{"compound": "2H-AuAlO₂", "method": "r2SCAN meta-GGA", "zz component of the Al electric-field-gradient tensor in its principal axis system [×10²¹ V/m²]": 1.38, "quadrupole asymmetry parameter for aluminum": 0.00, "Al NQCC (absolute value) [MHz]": 4.89, "highest zero-field quadrupole resonance frequency of the Al nuclei [MHz]": 1.47, "zz component of the O electric-field-gradient tensor in its principal axis system [×10²¹ V/m²]": 5.52, "quadrupole asymmetry parameter for oxygen": 0.00}